{"formula": "monoclinic InGaO3", "case": "(100) face, 6.4 Å thick layer", "xc": "PBEsol", "average nearest-neighbor distance ⟨dNN⟩ [Å]": 1.914, "geometric slab thickness excluding atomic radii [Å]": 4.289, "minimum nearest-neighbour distance [Å]": 1.850}
{"formula": "SnSi2CGe2", "sg": "Imm2", "case": "(100) surface, 7.5 Å film", "xc": "LDA", "average nearest-neighbor distance ⟨dNN⟩ [Å]": 2.065, "geometric slab thickness excluding atomic radii [Å]": 6.414, "minimum nearest-neighbour distance [Å]": 1.768}